First-principles data

Compound	Symmetry	System	Functional	Result
BN	F-43m	Zn on B's site, charge -1	HSE06 hybrid DFT	distance from Zn to N (the 4 nearest N) 1.81 Å; stretching force constant between Zn and N (the 4 nearest N) 19.9 eV/Å²
wurtzite AlN	P6₃mc, hexagonal	Zn interstitial (Znᵢ), charge state q = 0	HSE06 hybrid DFT	distance from Zn to N (the nearest N) 1.92 Å; stretching force constant between Zn and N (the nearest N) 11.0 eV/Å²; distance from Zn to Al (the nearest Al) 2.23 Å; stretching force constant between Zn and Al (the nearest Al) 11.9 eV/Å²; distance from Zn to N (the 2nd to 3rd nearest N) 2.26 Å; stretching force constant between Zn and N (the 2nd to 3rd nearest N) 1.2 eV/Å²
beta-Si3N4	P63/m	Zn on Si's site, charge -2	r2SCAN meta-GGA	distance from Zn to N (the 3 nearest N) 1.93 Å; stretching force constant between Zn and N (the 3 nearest N) 9.4 eV/Å²; distance from Zn to N (the 4th nearest N) 1.93 Å; stretching force constant between Zn and N (the 4th nearest N) 8.8 eV/Å²